Computed values

We ran DFT-PBEsol on rutile TiO2 with 4 Zn for Ti and 8 Sb for Ti in 12 formula units (lowest arrangement found, stress-free, space group P42/mnm, the ideal rutile cell's axes a ≤ b, single domain at 0 K and fixed strain) (remark: the same calculation in r2SCAN+rVV10 missed its lab check; the gap is narrow, which makes responses unsure; undoped rutile TiO2 comes out much too soft) and found that its εr along b between E = −1 and +1 MV/cm is 14.3, its induced dielectric polarization P_ind (E ∥ b, 1 MV/cm) is 1.18 μC cm⁻² and its ESD at 1 MV/cm along b is 0.60 J/cm³. We ran r²SCAN+rVV10 with PBEsol's Born charges and ε∞ on perovskite BaTiO3 with 1 Ti replaced by Nb and 1 O by N in a supercell of 8 formula units (most stable arrangement identified, unstressed, Cm (No. 8), pseudo-cubic frame a ≤ b ≤ c, mechanically clamped monodomain at 0 K) (remark: this method missed its lab check; seems to include a switch that may be irreversible; the cell is polar, so this may be a frozen ferroelectric's response) and found that its εr along b between E = −1 and +1 MV/cm is 231, its P_ind along b (E = 1 MV/cm, stiffer sense) is 4.53 μC cm⁻², its charged energy density for a b-axis field of 1 MV/cm with the dielectrically stiffer polarity is 2.14 J/cm³, its field-induced polarization at 1 MV/cm along b in the softer sense is 36.28 μC cm⁻² and its energy storage density at 1 MV/cm along b, in the softer direction is 4.84 J/cm³. We ran DFT-PBEsol on Zn-doped anatase TiO2 (1 Zn substituting for Ti and 1 interstitial Zn per 16 formula units) (lowest-energy arrangement found, σ = 0, space group Pm, anatase reference axes with a ≤ b, monodomain at 0 K, constant strain) (remark: the same calculation in r2SCAN+rVV10 missed its lab check; functionals give different space groups; the cell is polar, so this may be a frozen ferroelectric's response) and found that its a-axis relative permittivity between −1 and +1 MV/cm is 91.1, its induced polarization along the a axis at 1 MV/cm for the stiffer field polarity is 6.45 μC cm⁻², its energy-storage density W at E = 1 MV/cm (E ∥ a, stiffer sense) is 2.94 J/cm³, its electric-field-induced polarisation at 1 MV/cm along the softer of the ±a directions is 9.50 μC cm⁻² and its energy-storage density W at E = 1 MV/cm (E ∥ a, softer sense) is 2.98 J/cm³. We ran DFT (LDA) on neodymium- and fluorine-doped TiO2 anatase (1 Nd in place of titanium and 1 F in place of oxygen in 16 formula units) (lowest-energy configuration found, relaxed to zero stress, space group P1, parent anatase axes with a ≤ b, single domain at 0 K and constant strain) (remark: the same calculation in r2SCAN+rVV10 missed its lab check; seems to include a switch that may be irreversible; the cell is polar, so this may be a frozen ferroelectric's response) and found that its εr along b between E = −1 and +1 MV/cm is 77.1, its P_ind along b (E = 1 MV/cm, stiffer sense) is 5.05 μC cm⁻², its charged energy density for a b-axis field of 1 MV/cm with the dielectrically stiffer polarity is 2.41 J/cm³, its field-induced polarization at 1 MV/cm along b in the softer sense is 8.42 μC cm⁻² and its energy storage density at 1 MV/cm along b, in the softer direction is 2.60 J/cm³. We ran r²SCAN+rVV10 with PBEsol's Born charges and ε∞ on a 16-formula-unit rock-salt MgO cell with 2 Y on the Mg sublattice and 1 empty Mg site (lowest-energy configuration found, zero stress, space group C2, pseudocubic axes a ≤ b ≤ c, single-domain response at 0 K and constant strain) (remark: not checked against measurements; r2SCAN+rVV10 misses the rise in permittivity seen in real (Be,Mg)O films) and found that its large-signal permittivity along c over ±1 MV/cm is 13.9, its c-axis induced polarization at E = 1 MV/cm is 1.14 μC cm⁻² and its stored energy density ∫E dP from 0 to 1 MV/cm along c is 0.57 J/cm³. We ran DFT (LDA) on anatase TiO2 with 2 Al for Ti and 1 O vacancy in 32 formula units (lowest arrangement found, stress-free, space group C2/m, the ideal anatase cell's axes a ≤ b, single domain at 0 K and fixed strain) (remark: the same calculation in r2SCAN+rVV10 missed its lab check) and found that its εr along b between E = −1 and +1 MV/cm is 47.9, its induced dielectric polarization P_ind (E ∥ b, 1 MV/cm) is 4.15 μC cm⁻² and its ESD at 1 MV/cm along b is 2.07 J/cm³. When a perovskite-type SrTiO3/SrHfO3 superlattice with (110) interfaces (2/2 cation-layer sequence, fully relaxed, Pc symmetry, pseudocubic axes ordered a ≤ b, 0 K single domain, strain frozen) is calculated with r²SCAN+rVV10 with PBEsol's Born charges and ε∞ (remark: this method missed its lab check; the cell is polar, so this may be a frozen ferroelectric's response; omits the quantum motion that keeps real SrTiO3 non-polar), the finite-field dielectric constant along the stacking direction between ±1 MV/cm is 57.8, the change in cross-plane polarization from 0 to 1 MV/cm is 5.03 μC cm⁻² and the stored energy density at an out-of-plane field of 1 MV/cm is 2.51 J/cm³. We ran DFT-PBEsol on anatase TiO2 with 2 La for Ti and 1 W for Ti in 16 formula units (lowest arrangement found, stress-free, space group P1, the ideal anatase cell's axes a ≤ b, single domain at 0 K and fixed strain) (remark: the same calculation in r2SCAN+rVV10 missed its lab check; the cell is polar, so this may be a frozen ferroelectric's response) and found that its εr along b between E = −1 and +1 MV/cm is 58.5, its P_ind along b (E = 1 MV/cm, stiffer sense) is 4.96 μC cm⁻², its charged energy density for a b-axis field of 1 MV/cm with the dielectrically stiffer polarity is 2.44 J/cm³, its field-induced polarization at 1 MV/cm along b in the softer sense is 5.22 μC cm⁻² and its energy storage density at 1 MV/cm along b, in the softer direction is 2.59 J/cm³.